Q: What does PBEsol give for LiAgGa2O4 [P3m1] (-1.2% uniaxial strain along [0001])?
A: The mean ε_trans is 0.345 %.

Task: estimate the PBEsol result for aluminum bismuth iron oxide (AlBiFe2O6) [R3] (uniaxial strain ε = +0.75% along [0001]).
Answer: mean ε_trans -0.198 %

Task: estimate the PBEsol result for CoGa3 intermetallic [P4_2/mnm] (uniaxial strain ε = -1.5% along [001]).
Answer: mean ε_trans 0.404 %

Q: What does PBEsol give for theta-NTa [P-6m2] (uniaxial strain ε = +0.8% along [1-100])?
A: The mean ε_trans is -0.170 %.

Task: estimate the rev-vdW-DF2 result for molybdenum tin sulfide (MoSn2S6) [R-3] (uniaxial strain ε = -1.5% along [0001]).
Answer: mean ε_trans 0.207 %

Task: estimate the PBE result for ordered Hf0.4Zr0.6N [R-3m] (uniaxial strain ε = -0.5% along [010]).
Answer: mean ε_trans 0.122 %

Q: What does PBE give for FeI3O9 [P6_3] (uniaxial strain ε = +2.4% along [0001]) (remark: not the ground state)?
A: The mean ε_trans is -0.528 %.

Task: estimate the PBE result for ordered Ta0.5Nb0.5N [P-6m2] (uniaxial strain ε = -1% along [0001]).
Answer: mean ε_trans 0.174 %

Task: estimate the PBEsol result for tungsten germanide (WGe2) [I4/mmm] (uniaxial strain ε = +1.5% along [001]).
Answer: mean ε_trans -0.297 %

Task: estimate the PBEsol result for anatase-type O2Sn (uniaxial strain ε = -2% along [110]).
Answer: mean ε_trans 0.810 %

Q: What does PBEsol give for PtNi3Al4 [P4/mmm] (-3% uniaxial strain along [110])?
A: The mean ε_trans is 1.180 %.

Q: What does PBEsol give for NbMoAl10 intermetallic [R-3] (uniaxial strain ε = -2% along [0001])?
A: The mean ε_trans is 0.530 %.

Task: estimate the PBEsol result for β-Si3N4 [P63/m] (+2% uniaxial strain along [0001]).
Answer: mean ε_trans -0.379 %

Q: What does PBE give for bismuth ruthenium iron oxide (Bi2RuFeO6) [R3] (uniaxial strain ε = +1.5% along [0001])?
A: The mean ε_trans is -0.346 %.

Task: estimate the PBEsol result for lead strontium titanium oxide (PbSrTi2O6) [P4mm] (uniaxial strain ε = -3% along [110]).
Answer: mean ε_trans 1.201 %

Task: estimate the PBE result for ordered Sn0.25Si0.25Ge0.5 [I-42d] (uniaxial strain ε = +1% along [001]).
Answer: mean ε_trans -0.274 %